First-principles data

[the study of a defect in HSE06 (with r²SCAN+rVV10's lattice and size correction)] Bi4Se3Te3 (R3m), Ti_{Bi} center: E_C − E_D (HSE06) = 0.35 eV, ionisation energy of the defect's deepest level with respect to the nearer band edge (HSE06) = 0.30 eV
[the study of a defect in HSE06 (with r²SCAN+rVV10's lattice and size correction)] AlCdSSb (R3m), Ti_{Cd} center: E_C − E_D (HSE06) = 0.82 eV, ionisation energy of the defect's deepest level with respect to the nearer band edge (HSE06) = 0.27 eV
[the study of a defect in HSE06 (with r²SCAN's lattice and size correction)] LSO (lutetium monosilicate), Ti_{Lu} center: E_C − E_D (HSE06) = 2.84 eV, HSE06 defect acceptor level above the VBM = 5.42 eV, ionisation energy of the defect's deepest level with respect to the nearer band edge (HSE06) = 2.84 eV
[the study of a defect in HSE06 (with r²SCAN's lattice and size correction)] Ga2La4O9 (P21/c), F_{O} center: E_C − E_D (HSE06) = 1.41 eV, HSE06 defect acceptor level above the VBM = 3.97 eV, ionisation energy of the defect's deepest level with respect to the nearer band edge (HSE06) = 1.41 eV
[the study of a defect in HSE06 (with r²SCAN+rVV10's lattice and size correction)] CsPrSe2 (R-3m), F_{i} center (remark: 4f levels left out): E_C − E_D (HSE06) = 2.09 eV, HSE06 defect acceptor level above the VBM = 0.53 eV, ionisation energy of the defect's deepest level with respect to the nearer band edge (HSE06) = 0.53 eV
[the study of a defect in HSE06 (in r²SCAN's lattice)] Mo2O7Zn (P21), Sc_{Zn} center: E_C − E_D (HSE06) = 1.17 eV, HSE06 defect acceptor level above the VBM = 4.51 eV, ionisation energy of the defect's deepest level with respect to the nearer band edge (HSE06) = 1.17 eV
[a hydrogen-like model (on r²SCAN+rVV10's band mass)] CdCu2Se2SnTe2 (Fmm2), Cd_{Cu} center (remark: a hydrogen-like estimate): E_C − E_D (HSE06) = 0.01 eV, ionisation energy of the defect's deepest level with respect to the nearer band edge (HSE06) = 0.01 eV
[a hydrogen-like model (on r²SCAN's band mass)] AsBeGeP (Cc), Se_{P} center (remark: a hydrogen-like estimate): E_C − E_D (HSE06) = 0.04 eV, ionisation energy of the defect's deepest level with respect to the nearer band edge (HSE06) = 0.04 eV
[the study of a defect in HSE06 (with r²SCAN+rVV10's lattice and size correction)] Bi2GeTe4 (R-3m), In on Ge's site: E_C − E_D (HSE06) = 0.44 eV, HSE06 defect acceptor level above the VBM = 0.56 eV, ionisation energy of the defect's deepest level with respect to the nearer band edge (HSE06) = 0.44 eV
[the study of a defect in HSE06 (with r²SCAN's lattice and size correction)] TiO2-II (Pbcn), interstitial O: E_C − E_D (HSE06) = 2.56 eV, HSE06 defect acceptor level above the VBM = 2.67 eV, ionisation energy of the defect's deepest level with respect to the nearer band edge (HSE06) = 1.65 eV
[the study of a defect in HSE06 (with r²SCAN's lattice and size correction)] Cu2Se3SiTeZn (Cm), Cr_{Cu} center: E_C − E_D (HSE06) = 0.93 eV, ionisation energy of the defect's deepest level with respect to the nearer band edge (HSE06) = 0.47 eV
[the study of a defect in HSE06 (with r²SCAN's lattice and size correction)] MgSe3Zn2 (Cc), Tl_{Zn} center: E_C − E_D (HSE06) = 0.80 eV, HSE06 defect acceptor level above the VBM = 2.32 eV, ionisation energy of the defect's deepest level with respect to the nearer band edge (HSE06) = 0.80 eV